First-principles data

According to DFT (PBEsol), InGa₅P₃As₃ (#8) ((001)-plane biaxial strain: -2.25%) has a calculated band gap of 0.64 eV.
According to B3LYP, Cu₂InScO₄ (#164) ((112̄0)-plane biaxial strain: +1.5%) has a calculated band gap of 2.27 eV.
According to DFT (r2SCAN), GeSiO₄ (#119) (lattice fixed to that of SnSiO₄) has a calculated band gap of 2.36 eV.
At the DFT (LDA) level, PdTaNbSe₆ (#8) shows a calculated band gap of 0.00 eV.
At the hybrid DFT (HSE06) level, Ag2Ga2Se3Te (P3m1) shows a calculated band gap of 0.00 eV.
According to HSE06@PBE, Ge2Y2Te5 (P-3m1) (-0.75% biaxial strain in the (0001) plane) has a calculated band gap of 1.41 eV.
According to rev-vdW-DF2, IrOS (#156) has a calculated band gap of 0.00 eV.
At the HSE06@PBE level, a sheet of HfSe2 (+0.8% biaxial strain in its plane) shows a calculated band gap of 1.38 eV.